Crystal  System  Theory  Remark  IR intensity per cell from the dynamic dipole normal to the surface [km/mol]
α-cristobalite SiO₂(101) surface with 4.9 single silanol groups per nm²  band of the torsion of OH bonded to Si (2 modes per cell) at the reacting site after the step O-H* + Hf(OMe)4 → O-Hf(OMe)3* + MeOH, computational cell 1.6 nm² in area  rev-vdW-DF2  not checked against measurements; the product may have lower forms  11
dimerized Si(100) slab (2×1 reconstruction, one terminal H per dimer atom)  band of the symmetric B-Cl stretch of Cl bonded to B (mixed with the Si-B stretch of B bonded to two Cl and Si; the higher in wavenumber of 2 such; one mode per cell) at the reacting site after the step Si-H* + BCl3 → Si-BCl2* + HCl, computational cell 1.2 nm² in area  r²SCAN+rVV10  not checked against measurements; the product may have lower forms  48
bare β-Si3N4(0001)  band of the antisymmetric C-H stretch of CH3 bonded to Si (the higher in wavenumber of 2 such; 2 modes per cell) at the reacting site after the step SiMe3(NMe2) → SiMe3* + NMe2*, 1.5 nm² cell  rev-vdW-DF2  not checked against measurements; the product may have lower forms  2.8
amorphous InGaZnO₄ with a surface OH density of 6.9 nm⁻²  band of the O-H stretch of OH bonded to Ga and In (2 modes per cell) at the reacting site before the step O-H* + O-AlCl2* → (O)2AlCl* + HCl (earlier: AlCl3 monomer binds at O-H and loses Cl as HCl), computational cell 1.2 nm² in area  rev-vdW-DF2  not checked against measurements; one small patch, and a learned potential made the glass; other bonds also changed, which the equation doesn't show  34